1. ordered Cs₂CaTe₁.₅S₀.₅ (Cm, monoclinic), +1.5% [001]/[010] shear strain: HSE calculated lowest direct bandgap 3.256 eV
2. CuBr₃ (C2/m, monoclinic): TASK D(E) averaged from about 0.2 eV below to about 0.2 eV above EF 1.356 states/eV per atom